We ran r2SCAN on the recoil ejection of Cl from the surface of initially bare Cu(111), then modified (added Cl: 6.1 per nm²) (kick along the outward normal to the Cl atom, which has 3 Cl-Cu bonds to the surface and is outermost, 0.66 nm² cell at 0 K) and found that its mean length of its Cl-Cu bonds to the surface (before the kick) is 2.37 Å, its QTAIM charge of the kicked Cl atom prior to the kick is -0.51 e and its mean Bader charge on the bonded Cu neighbors before the kick is 0.15 e.